DFT results

compound  space group  theory  remark  result
Zn2HgS3  No. 36  r²SCAN+rVV10  -  calculated density 5.59 g/cm3; E_hull (compound itself excluded from the hull) 17 meV atom⁻¹; cohesion energy 2.94 eV per atom
Ca2ZnSi2O7  P-421m  r²SCAN  -  maximum eigenvalue of the hole effective-mass tensor 5.98 m_e; splitting between the top two valence bands at the VBM 0.22 eV; minimum CB to CB+1 separation ΔE_min around the CBM 1.59 eV; closest approach in energy of the top valence band to the next lower band around the VBM 0.00 eV; energy separation between the CBM and the opposite-spin conduction band edge 0.00 eV; energy separation between the VBM and the opposite-spin valence band edge 0.00 eV
Al3Re5Sc4  No. 187  r²SCAN  the magnetic order is undecided  site magnetic moment (max.) 0.17 μB; saturation magnetization 0.06 T; magnitude of the spin polarization at the Fermi level 6 %; energy of the lowest non-ferromagnetic order relative to the ferromagnetic state 0.0 meV per magnetic atom
YTeSe  No. 71  r²SCAN+rVV10  -  volume 27.6 Å³ per atom